{"compound": "gaseous tris(acetylacetonato)aluminium (Al(acac)3)", "system": "C atom (bonded to 3 H and C; one of 6 alike), molecule in vacuo", "method": "RPBE ΔSCF on r²SCAN+rVV10 geometries", "remark": "its lab check passed, but lacked some of these elements", "E_B(C 1s) (E_vac = 0, calibrated to one experimental line) [eV]": 290.37, "C 1s BE shift from C with 4 bonded H neighbors in CH4 vapor [eV]": -0.47}
{"compound": "dissociative electron attachment to gas-phase PHCl yielding PH⁻ + Cl", "method": "B2GP-PLYP-D3(BJ)//ωB97X-D3(BJ)", "remark": "not checked against measurements", "thermodynamic energy threshold E_thr at 0 K [eV]": 2.34}
{"compound": "TiF4 + Al(CH3)3 → Ti(CH3)F3 + Al(CH3)2F TS (ligand exchange, gas phase)", "system": "singlet pathway, elementary step 2 of 2", "method": "ωB97X-D3(BJ)", "Al–F distance (bond formed in the reaction) [Å]": 1.71, "Mayer bond order of the Al–F bond formed in the reaction": 0.81}
{"compound": "clean monoclinic HfO2(-111) surface", "system": "surface O atom (bonded to 2 Hf, and to C of the adsorbate; level with the adsorbate-free surface's top heavy atom) beside intact adsorbed CO2, 0.76 nm⁻² coverage", "method": "r²SCAN+rVV10", "distance from O to its nearest bonded Hf neighbour [Å]": 2.13, "maximum bond distance r_max(O–Hf) [Å]": 2.29, "length of the O-C bond to the adsorbed species [Å]": 1.34}